Calculated properties

AlB2N3 (Cm), -2.4% biaxial strain parallel to (001)
functional: MS2
m_h* (harmonic average over directions): 1.095 m_e

SrCuZnGe2 (I-4m2), +0.75% biaxial strain parallel to (001)
functional: DFT-PBEsol
remark: doubtful
out-of-plane strain ε_⊥ for the (001) orientation: -0.482 %